In experiments on O3 Sc1 Y1 (perovskite, Pnma), the density is 4.931 g/cm³ (from unit-cell volume).
Q: What does GGA-PBEsol give for O3 Sc1 Y1 (R32)?
A: The density is 4.710 g/cm³, the mean distance to the nearest neighbour is 2.139 Å, the lattice constant a is 5.545 Å, the lattice constant c is 14.45 Å and the mean distance from the Y site to its 6 nearest neighbours is 2.263 Å.